Simulation summary

| compound | symmetry | method | result |
|---|---|---|---|
| Lu₃BiMo₂O₁₂ (013) | P2/c, No. 13 | r²SCAN+U | E_vac − E_VBM 6.00 eV |
| ZrTeSe2 | P21/m | r²SCAN+rVV10 | bulk modulus B 37 GPa |